DFT results

| Formula | System | Functional | Remark | Result |
|---|---|---|---|---|
| Ga dangling bond (backed by three N) after S addition, near the interface of Si₃N₄ on the polar faces of GaN | at a depth of 0.6 Å in GaN, measured from interface 1 between its Ga face (0001) and Si₃N₄ | r2SCAN meta-GGA | one site in one model; the site was built around H, so may be tight; a lower structure may be missing; the passivant also bonds to other atoms; its rebonding leaves an atom further out short of a bond; not checked against measurements | passivation reaction energy (negative if exothermic) exchanging atoms with orthorhombic S8 (Fermi level at mid-gap of GaN) 0.62 eV; passivation reaction energy (negative if exothermic) from H2S, releasing H2 (Fermi level at mid-gap of GaN) 0.90 eV |
| O vacancy with added S near the interface of SiO₂ on the polar faces of 4H-SiC | 0.7 Å into a-SiO₂ from interface 2, SiO₂/4H-SiC(0001̄) (C face) | HSE06 hybrid DFT | one site in one model; not checked against measurements | passivation reaction energy (negative if exothermic) exchanging atoms with orthorhombic S8 (Fermi level at mid-gap of 4H-SiC) -0.60 eV; passivation reaction energy (negative if exothermic) from H2S, releasing H2 (Fermi level at mid-gap of 4H-SiC) -0.17 eV |